orthorhombic Ge₄La₃Rh₄(103) (space group Immm, No. 71) | r2SCAN meta-GGA | work function 3.26 eV
orthorhombic Pd₄Sr₂Zn₅(131) (space group Fmmm, No. 69) | r2SCAN meta-GGA | work function 3.47 eV
trigonal Hf₆In₂N(022̄1) (space group P3̄m1, No. 164) | r2SCAN meta-GGA | work function 3.93 eV
tetragonal pentatungsten trisilicide(100) | DFT-LDA | work function 4.60 eV
cubic GaRhSc₂(111) (space group Fm3̄m, No. 225) | r2SCAN+rVV10 | work function 3.77 eV
monoclinic Cu₃LaSi₂(201̄) (space group C2/m, No. 12) | r2SCAN meta-GGA | work function 3.90 eV
Ti3Pd7 (space group C2/m), (40-1) surface | r2SCAN meta-GGA | work function 3.99 eV
YPdSn2 (space group Cmcm), (041) surface | r2SCAN meta-GGA | work function 3.46 eV